* 1T-MnSe2 (space group P-3m1): mBEEF density of states within about 0.4 eV of the Fermi energy 0.258 states/eV per atom, spin polarization ratio near the Fermi energy 79.08 %, largest single-site spin moment (m_max) 3.474 μB [observed: MnSe2 (cubic, Pa-3): ordered moment 5 μB (for Mn, 4.2 K)]